PBEsol+SOC gives HfNbSi2C4 (space group No. 156) ((0001) plane strained biaxially by -2.25%) a theoretical E_gap of 0.00 eV. SevenNet-l3i5 (machine-learned potential) gives K3BiF6 (space group R3) a bulk elastic modulus of 27 GPa.